Q: What does r²SCAN+rVV10 give for MnKCsF2Cl4 [I-4m2]?
A: The CBM effective mass is 1.04 mₑ.